Simulation summary

elementary step CH4* + * → CH3* + H* on Mo(321)
functional: r2SCAN+rVV10//rev-vdW-DF2
remark: the same calculation in rev-vdW-DF2 missed its lab check
activation barrier from the adsorbed reactant: 0.49 eV
energy of the transition state relative to the gas-phase reactant: 0.16 eV

SiCl3* → SiCl2* + Cl* on the Si-terminated Mo5Si3(110) surface
functional: rev-vdW-DF2
remark: this method missed its lab check
activation barrier from the adsorbed reactant: 0.31 eV

reaction Ru(tmm)(CO)3* → Ru(CO)3* + tmm* on Ru(0001) precovered with 1.9 tmm per nm², 1.59 nm² cell, tmm: trimethylenemethane
functional: RPBE//rev-vdW-DF2
remark: DFT didn't follow the whole path
activation barrier from the adsorbed reactant: 1.59 eV
energy of the transition state relative to the gas-phase reactant: 1.44 eV

ligand dissociation step on Rh(111) (BHOC(CF3)(CHC(CF3)(O))* → hfac* + BH*), hfac: hexafluoroacetylacetonate
functional: optB88-vdW//rev-vdW-DF2
remark: the same calculation in rev-vdW-DF2 missed its lab check
activation barrier from the adsorbed reactant: 1.29 eV

the reaction W(CO)4* → W(CO)3* + CO* on W(110)
functional: optB88-vdW//rev-vdW-DF2
remark: the same calculation in rev-vdW-DF2 missed its lab check; the barrier may be far too high, as the path may not begin at the reactant's lowest pose
activation barrier from the adsorbed reactant: 0.65 eV

surface step Si3H8(ads) → SiH3SiH2(ads) + SiH3(ads) on CsCl-structured RuSi(110) with mixed Ru/Si termination
functional: optB88-vdW//rev-vdW-DF2
remark: the same calculation in rev-vdW-DF2 missed its lab check; an adsorbate has partly split; the barrier may be too low, as DFT didn't follow the whole path; it probably has a faster way to split
activation barrier from the adsorbed reactant: 1.05 eV

dissociation of adsorbed CoH(PF3)2 into adsorbed Co(PF3)2 and H on the Al/Co-terminated CoAl(110) surface
functional: RPBE//rev-vdW-DF2
remark: the saddle has no imaginary mode on a rigid slab
activation barrier from the adsorbed reactant: 0.30 eV

reaction Sc(MeCp)* → Sc* + (MeCp)* on Al/Sc-terminated Al3Sc(111)
functional: RPBE//rev-vdW-DF2
remark: a much lower path may exist; DFT didn't follow the whole path
activation barrier from the adsorbed reactant: 2.39 eV